Q: What does DFT (r2SCAN) give for Cu2Au3Sn (Cmmm) (on the lattice of Cu2In3Sn)?
A: The mean nearest-neighbor separation is 2.738 angstrom and the mean distance d_avg of the 12 nearest atoms from the Au site is 3.133 angstrom.

Task: estimate the DFT (r2SCAN) result for intermetallic Mo₃Pd (Pm3̄n, #223) (in the unit cell of Nb₃Pd).
Answer: mean nearest-neighbor separation 2.664 angstrom and mean distance d_avg of the 14 nearest atoms from the Mo site 3.007 angstrom

Task: estimate the DFT (r2SCAN) result for intermetallic Pt₅Pd₂Zn (I4/mmm, #139) (+2.4% biaxial (100) strain at constant perpendicular cell length).
Answer: mean nearest-neighbor separation 2.771 angstrom, smallest first-neighbour distance of platinum 2.761 angstrom and maximum distance from Pt to its first-shell neighbors 2.917 angstrom

Q: What does DFT (PBEsol) give for Ta₂MnSe₄ (tantalum manganese selenide) (C2/m, #12) (↑↑↓)?
A: The mean nearest-neighbor separation is 2.579 angstrom.